Compound & Space group & Case & Functional & Remark & Result \\
\hline
AgInGeTe4 & I-4 & holes & r2SCAN with spin–orbit coupling & The undoped crystal's own electrons and holes change the coefficient by 10 μV/K or more up to 10¹⁸ per cm³ at 900 K, and the second set's often at heavier doping and lower temperature too. Those values hang on the gap, and on giving electrons and holes the same relaxation time. r2SCAN usually makes a gap too narrow. HSE06 gives these bands a gap of 1.10 eV & Seebeck coefficient at 600 K (doping 1e+18 per cm³) 556 μV/K; Seebeck coefficient at 600 K (doping 1e+19 per cm³) 363 μV/K; Seebeck coefficient at 600 K (doping 1e+20 per cm³) 186 μV/K; Seebeck coefficient at 600 K (doping 1e+21 per cm³) 73 μV/K \\
monoclinic Sc$_2$Sr$_2$O$_5$ & C2/m, no. 12 & p-type transport & r2SCAN with spin–orbit coupling & - & Seebeck coefficient at 600 K (doping 1e+18 per cm³) 744 μV/K; Seebeck coefficient at 600 K (doping 1e+19 per cm³) 546 μV/K; Seebeck coefficient at 600 K (doping 1e+20 per cm³) 350 μV/K; Seebeck coefficient at 600 K (doping 1e+21 per cm³) 168 μV/K \\
monoclinic scandium orthoaluminate (ScAlO$_3$) & P2$_1$/m, no. 11 & p-type transport & r2SCAN with spin–orbit coupling & - & Seebeck coefficient at 600 K (doping 1e+18 per cm³) 836 μV/K; Seebeck coefficient at 600 K (doping 1e+19 per cm³) 638 μV/K; Seebeck coefficient at 600 K (doping 1e+20 per cm³) 440 μV/K; Seebeck coefficient at 600 K (doping 1e+21 per cm³) 244 μV/K \\
vacancy-ordered double perovskite rubidium hexabromostannate(IV) & Fm-3m, no. 225 & p-type transport & HSE06 with spin–orbit coupling & - & Seebeck coefficient at 600 K (doping 1e+18 per cm³) 715 μV/K; Seebeck coefficient at 600 K (doping 1e+19 per cm³) 517 μV/K; Seebeck coefficient at 600 K (doping 1e+20 per cm³) 323 μV/K; Seebeck coefficient at 600 K (doping 1e+21 per cm³) 147 μV/K \\
monoclinic yttrium digermanate (Y$_2$Ge$_2$O$_7$) & C2/m, no. 12 & electron transport & r2SCAN with spin–orbit coupling & - & Seebeck coefficient at 600 K (doping 1e+18 per cm³) -484 μV/K; Seebeck coefficient at 600 K (doping 1e+19 per cm³) -289 μV/K; Seebeck coefficient at 600 K (doping 1e+20 per cm³) -117 μV/K \\
rhombohedral Ag$_3$YTe$_3$ & R-3, no. 148 & p-type transport & HSE06 with spin–orbit coupling & - & Seebeck coefficient at 600 K (doping 1e+18 per cm³) 469 μV/K; Seebeck coefficient at 600 K (doping 1e+19 per cm³) 283 μV/K; Seebeck coefficient at 600 K (doping 1e+20 per cm³) 159 μV/K; Seebeck coefficient at 600 K (doping 1e+21 per cm³) 58 μV/K \\
tetragonal strontium oxyorthosilicate (Sr$_3$SiO$_5$) & P4/ncc, no. 130 & p-type transport & r2SCAN with spin–orbit coupling & - & Seebeck coefficient at 600 K (doping 1e+18 per cm³) 843 μV/K; Seebeck coefficient at 600 K (doping 1e+19 per cm³) 644 μV/K; Seebeck coefficient at 600 K (doping 1e+20 per cm³) 446 μV/K; Seebeck coefficient at 600 K (doping 1e+21 per cm³) 247 μV/K \\
Al2SnO5 & Cmcm & holes & r2SCAN with spin–orbit coupling & - & Seebeck coefficient at 600 K (doping 1e+18 per cm³) 846 μV/K; Seebeck coefficient at 600 K (doping 1e+19 per cm³) 648 μV/K; Seebeck coefficient at 600 K (doping 1e+20 per cm³) 450 μV/K; Seebeck coefficient at 600 K (doping 1e+21 per cm³) 253 μV/K \\